Task: estimate the r²SCAN+rVV10 result for C₁₀H₁₀Cl₁₀Cu₃N₂ [P-1].
Answer: electric field gradient Vzz at N 1.94 ×10²¹ V/m², (Vxx − Vyy)/Vzz at the N site 0.18, size of the N NMR quadrupolar coupling CQ 0.959 MHz and highest pure quadrupole resonance frequency of nitrogen 0.763 MHz